Crystal & Case & Theory & Remark & Result \\
\hline
InGaZnO4 with an amorphous structure & O atom (of a hydroxyl; neighbours Zn at 1.94 Å (which has 4 O), In at 2.14 Å (6 O), Zn at 2.14 Å (5 O); H at 0.986 Å; 0.99 Å from the defect) at interstitial H (charge +1; as a hydroxyl; nearest metals In at 2.4 Å, Zn at 2.5 Å, Zn at 2.6 Å, In at 2.6 Å and Ga at 2.7 Å), 1 eV broadening, energy scale calibrated to ZnO's measured peak & r²SCAN with half a core hole & not checked against measurements; a learned potential made the glass & maximum cross-section σ_max of the 1st of 2 O K-edge absorption peaks 0.68 Mb; X-ray absorption cross-section σ at the 2nd of 2 O K-edge peaks 1.85 Mb \\
amorphous mixed oxide of indium, gallium and zinc in the atomic proportions 2:1:2 & O atom (neighbours Ga at 1.83 Å (which has 4 O), Ga at 1.83 Å (4 O), In at 2.14 Å (6 O)), defect-free, quenched sample 3, 1 eV broadening, energy scale calibrated to ZnO's measured peak & r²SCAN with a full core hole & not checked against measurements; a learned potential made the glass & absorption cross-section at the only O K-edge peak 1.36 Mb \\
amorphous In-Zn oxide (In:Zn = 1:3) & O atom (neighbours Zn at 1.95 Å (which has 4 O), Zn at 2.12 Å (4 O), In at 2.13 Å (5 O), In at 2.15 Å (5 O)), defect-free, quenched sample 3, 1 eV broadening, energy scale calibrated to ZnO's measured peak & LAK with a full core hole on r²SCAN geometries & not checked against measurements; a learned potential made the glass & maximum cross-section σ_max of the 1st of 3 O K-edge absorption peaks 0.76 Mb; X-ray absorption cross-section σ at the 2nd of 3 O K-edge peaks 0.90 Mb; O K-edge NEXAFS cross section at the 3rd of 3 maxima 0.94 Mb \\
amorphous mixed oxide of indium, gallium and zinc in the atomic proportions 1:3:2 & O atom (neighbours Ga at 1.91 Å (which has 4 O), Ga at 1.95 Å (5 O), Zn at 2.20 Å (5 O), In at 2.33 Å (6 O)), defect-free, quenched sample 1, 1 eV broadening, energy scale calibrated to ZnO's measured peak & r²SCAN with a full core hole & not checked against measurements; a learned potential made the glass & maximum cross-section σ_max of the 1st of 4 O K-edge absorption peaks 1.13 Mb; X-ray absorption cross-section σ at the 2nd of 4 O K-edge peaks 1.17 Mb; O K-edge NEXAFS cross section at the 3rd of 4 maxima 0.60 Mb; O K-edge XAS intensity at the top of peak 4 of 4 (as a cross section) 0.32 Mb \\
amorphous mixed oxide of indium, gallium and zinc in the atomic proportions 2:2:1 & O atom (neighbours In at 2.11 Å (which has 6 O), In at 2.16 Å (6 O), In at 2.27 Å (6 O), In at 2.39 Å (6 O)), defect-free, quenched sample 3, 1 eV broadening, energy scale calibrated to ZnO's measured peak & r²SCAN with half a core hole & not checked against measurements; a learned potential made the glass & maximum cross-section σ_max of the 1st of 3 O K-edge absorption peaks 1.16 Mb; X-ray absorption cross-section σ at the 2nd of 3 O K-edge peaks 0.97 Mb; O K-edge NEXAFS cross section at the 3rd of 3 maxima 0.44 Mb \\
amorphous In-Ga-Zn oxide (In:Ga:Zn = 5:1:6) & O atom (neighbours Zn at 1.97 Å (which has 4 O), Zn at 1.97 Å (4 O), In at 2.09 Å (5 O), In at 2.15 Å (5 O)), defect-free, quenched sample 2, 1 eV broadening, energy scale calibrated to ZnO's measured peak & LAK with a full core hole on r²SCAN geometries & not checked against measurements; a learned potential made the glass & maximum cross-section σ_max of the 1st of 4 O K-edge absorption peaks 0.81 Mb; X-ray absorption cross-section σ at the 2nd of 4 O K-edge peaks 1.03 Mb; O K-edge NEXAFS cross section at the 3rd of 4 maxima 0.96 Mb; O K-edge XAS intensity at the top of peak 4 of 4 (as a cross section) 0.42 Mb \\
amorphous mixed oxide of indium, gallium and zinc in the atomic proportions 1:1:2 & O atom (of a hydroxyl; neighbours Zn at 1.97 Å (which has 4 O), In at 2.13 Å (6 O); H at 0.986 Å; 0.99 Å from the defect) at interstitial H (charge +1; as a hydroxyl; nearest metals Zn at 2.6 Å, In at 2.6 Å, In at 2.8 Å, Zn at 2.8 Å and Ga at 3.0 Å), 1 eV broadening, energy scale calibrated to ZnO's measured peak & LAK with a full core hole on r²SCAN geometries & not checked against measurements; a learned potential made the glass & maximum cross-section σ_max of the 1st of 3 O K-edge absorption peaks 0.95 Mb; X-ray absorption cross-section σ at the 2nd of 3 O K-edge peaks 1.27 Mb; O K-edge NEXAFS cross section at the 3rd of 3 maxima 0.40 Mb \\
amorphous In-Ga-Zn oxide (In:Ga:Zn = 2:1:1) & O atom (neighbours Ga at 1.80 Å (which has 4 O), Zn at 1.88 Å (4 O), In at 2.17 Å (6 O)), defect-free, quenched sample 3, 1 eV broadening, energy scale calibrated to ZnO's measured peak & r²SCAN with a full core hole & not checked against measurements; a learned potential made the glass & maximum cross-section σ_max of the 1st of 3 O K-edge absorption peaks 0.83 Mb; X-ray absorption cross-section σ at the 2nd of 3 O K-edge peaks 0.89 Mb; O K-edge NEXAFS cross section at the 3rd of 3 maxima 0.85 Mb \\
amorphous mixed oxide of indium, gallium and zinc in the atomic proportions 3:1:2 & O atom (neighbours Zn at 1.92 Å (which has 4 O), Zn at 2.08 Å (4 O), In at 2.17 Å (6 O), In at 2.24 Å (5 O); 1.94 Å from the defect) at an O vacancy (charge +2; the missing O was bonded to 2 In and 1 Zn; nearest metals Zn at 2.0 Å, In at 2.3 Å, In at 2.6 Å, Ga at 3.2 Å and Zn at 3.3 Å), 1 eV broadening, energy scale calibrated to ZnO's measured peak & r²SCAN with half a core hole & not checked against measurements; a learned potential made the glass & maximum cross-section σ_max of the 1st of 3 O K-edge absorption peaks 1.21 Mb; X-ray absorption cross-section σ at the 2nd of 3 O K-edge peaks 0.83 Mb; O K-edge NEXAFS cross section at the 3rd of 3 maxima 0.46 Mb \\
amorphous mixed oxide of indium, gallium and zinc in the atomic proportions 1:1:4 & O atom (neighbours Ga at 1.91 Å (which has 4 O), Zn at 1.93 Å (4 O), Zn at 1.95 Å (4 O), Zn at 2.00 Å (3 O)), defect-free, quenched sample 1, 1 eV broadening, energy scale calibrated to ZnO's measured peak & r²SCAN with half a core hole & not checked against measurements; a learned potential made the glass & maximum cross-section σ_max of the 1st of 4 O K-edge absorption peaks 1.08 Mb; X-ray absorption cross-section σ at the 2nd of 4 O K-edge peaks 1.13 Mb; O K-edge NEXAFS cross section at the 3rd of 4 maxima 1.13 Mb; O K-edge XAS intensity at the top of peak 4 of 4 (as a cross section) 0.55 Mb \\
Ga2O3 with an amorphous structure & O atom (neighbours Ga at 1.85 Å (which has 4 O), Ga at 1.89 Å (5 O), Ga at 2.04 Å (5 O); 2.37 Å from the defect) at an O vacancy (charge +2; the missing O was bonded to 3 Ga; nearest metals Ga at 2.1 Å, Ga at 2.1 Å, Ga at 2.3 Å, Ga at 2.7 Å and Ga at 3.1 Å), 1 eV broadening, energy scale calibrated to ZnO's measured peak & LAK with a full core hole on r²SCAN geometries & not checked against measurements; a learned potential made the glass & maximum cross-section σ_max of the 1st of 2 O K-edge absorption peaks 1.28 Mb; X-ray absorption cross-section σ at the 2nd of 2 O K-edge peaks 0.75 Mb \\
amorphous oxide of In and Zn in the atomic ratio 1:1 & O atom (neighbours In at 2.08 Å (which has 5 O), In at 2.10 Å (5 O), In at 2.21 Å (6 O), In at 2.29 Å (5 O)), defect-free, quenched sample 3, 1 eV broadening, energy scale calibrated to ZnO's measured peak & r²SCAN with a full core hole & not checked against measurements; a learned potential made the glass & maximum cross-section σ_max of the 1st of 2 O K-edge absorption peaks 1.08 Mb; X-ray absorption cross-section σ at the 2nd of 2 O K-edge peaks 0.68 Mb \\
amorphous oxide of In and Ga in the atomic ratio 3:1 & O atom (of a hydroxyl; neighbours In at 2.21 Å (which has 6 O), In at 2.25 Å (6 O), In at 2.41 Å (7 O); H at 0.973 Å; 0.97 Å from the defect) at interstitial H (charge +1; as a hydroxyl; nearest metals In at 2.7 Å, In at 2.8 Å, In at 2.8 Å, Ga at 3.0 Å and In at 3.2 Å), 1 eV broadening, energy scale calibrated to ZnO's measured peak & r²SCAN with half a core hole & not checked against measurements; a learned potential made the glass; includes a lasting rearrangement of the glass & maximum cross-section σ_max of the 1st of 3 O K-edge absorption peaks 1.08 Mb; X-ray absorption cross-section σ at the 2nd of 3 O K-edge peaks 0.92 Mb; O K-edge NEXAFS cross section at the 3rd of 3 maxima 0.89 Mb \\
amorphous In-Ga-Zn oxide (In:Ga:Zn = 5:1:3) & O atom (neighbours Zn at 1.99 Å (which has 5 O), In at 2.16 Å (5 O), In at 2.18 Å (6 O), In at 2.28 Å (5 O)), defect-free, quenched sample 3, 1 eV broadening, energy scale calibrated to ZnO's measured peak & LAK with a full core hole on r²SCAN geometries & not checked against measurements; a learned potential made the glass & maximum cross-section σ_max of the 1st of 3 O K-edge absorption peaks 0.94 Mb; X-ray absorption cross-section σ at the 2nd of 3 O K-edge peaks 0.70 Mb; O K-edge NEXAFS cross section at the 3rd of 3 maxima 0.73 Mb \\
In2O3 with an amorphous structure & O atom (neighbours In at 2.13 Å (which has 5 O), In at 2.15 Å (6 O), In at 2.51 Å (6 O), In at 2.54 Å (6 O); 1.97 Å from the defect) at an O vacancy (charge +2; the missing O was bonded to 4 In; nearest metals In at 2.0 Å, In at 2.4 Å, In at 2.5 Å, In at 2.7 Å and In at 3.2 Å), 1 eV broadening, energy scale calibrated to ZnO's measured peak & LAK with a full core hole on r²SCAN geometries & not checked against measurements; a learned potential made the glass; includes a lasting rearrangement of the glass & maximum cross-section σ_max of the 1st of 3 O K-edge absorption peaks 1.34 Mb; X-ray absorption cross-section σ at the 2nd of 3 O K-edge peaks 0.64 Mb; O K-edge NEXAFS cross section at the 3rd of 3 maxima 0.46 Mb \\
amorphous In-Ga-Zn oxide (In:Ga:Zn = 1:2:1) & O atom (neighbours Ga at 1.88 Å (which has 4 O), Zn at 2.03 Å (4 O), Zn at 2.05 Å (4 O); 3.58 Å from the defect) at an O vacancy (charge +2; the missing O was bonded to 1 In and 2 Ga; nearest metals In at 1.8 Å, Ga at 2.1 Å, Ga at 2.9 Å, Zn at 3.2 Å and Ga at 3.3 Å), 1 eV broadening, energy scale calibrated to ZnO's measured peak & r²SCAN with a full core hole & not checked against measurements; a learned potential made the glass & maximum cross-section σ_max of the 1st of 3 O K-edge absorption peaks 1.70 Mb; X-ray absorption cross-section σ at the 2nd of 3 O K-edge peaks 0.72 Mb; O K-edge NEXAFS cross section at the 3rd of 3 maxima 0.47 Mb \\
amorphous In-Ga-Zn oxide (In:Ga:Zn = 4:2:3) & O atom (neighbours In at 2.10 Å (which has 5 O), Zn at 2.13 Å (4 O), In at 2.13 Å (6 O), In at 2.17 Å (5 O)), defect-free, quenched sample 3, 1 eV broadening, energy scale calibrated to ZnO's measured peak & r²SCAN with half a core hole & not checked against measurements; a learned potential made the glass & maximum cross-section σ_max of the 1st of 3 O K-edge absorption peaks 1.00 Mb; X-ray absorption cross-section σ at the 2nd of 3 O K-edge peaks 1.02 Mb; O K-edge NEXAFS cross section at the 3rd of 3 maxima 0.55 Mb \\